First-principles data

low-density a-InGaZnO$_{4}$ model with ρ = 5.24 g·cm⁻³, H atom (neighbours Zn at 1.71 Å (which has 3 O), Zn at 1.73 Å (4 O); nearest O at 2.89 and 2.97 Å) at an O vacancy holding one H (charge 0; as H on metal; the missing O was bonded to 2 In and 2 Zn; nearest metals Zn at 1.8 Å, Zn at 2.0 Å, Ga at 3.3 Å, In at 3.3 Å and In at 3.4 Å) | LAK on r²SCAN geometries (remark: not checked against measurements; a learned potential made the glass; it may ionize in a larger cell; this form is never the stable one in HSE06) | isotropic hyperfine constant A$_{iso}$ of ¹H: 14.1 MHz | ¹H HFCC (smallest-magnitude principal component): 12.8 MHz | principal value of A(¹H) with the second-largest magnitude: 13.4 MHz | principal hyperfine parameter A$_{ii}$ of ¹H (largest in magnitude): 16.2 MHz